Simulation summary

Cs2K2OAt2 (space group I4/mmm) by PET-MAD-S 1.6+D3(BJ) (machine-learned potential) → lowest zone-center optical phonon frequency (negative if imaginary) 28.19 cm^-1
TiP-type zirconium monoarsenide by rSCAN → near-Fermi-level density of states (DOS, window half-width ≈ 0.2 eV) 0.319 states/eV per atom
tungsten carbide (space group Fm-3m, No. 225) by DFT-LDA (remark: without LO-TO splitting) → maximum zone-center phonon frequency (no LO-TO splitting) 423 cm^-1
barium yttrium oxide (space group Fd-3m, No. 227) by HSE06 hybrid DFT → lattice constant a 9.933 Å, ρ_calc 5.139 g/cm3, nearest-neighbor distance averaged over all atoms 2.327 Å, average bond length from Ba to its 4 closest atoms 2.502 Å
ScCuSnS3 (space group Ama2, No. 40) by PET-OMat-S (machine-learned potential) → compression modulus 42 GPa
BaVF6 (space group R-3m, No. 166) by revPBE0 → theoretical Eg 4.12 eV
B11 TiAu (space group P4/nmm) by DFT (PBEsol) → electrical resistivity at 300 K 15.4 μΩ-cm
strontium zinc oxide (space group R-3m, No. 166) by DFT (PBEsol) → lowest zone-center optical phonon frequency (negative if imaginary) 62.21 cm^-1, mean clamped-ion dielectric constant 4.765, static refractive index n(0) averaged over directions 2.183, birefringence n∥ − n⊥ relative to the optic axis -0.074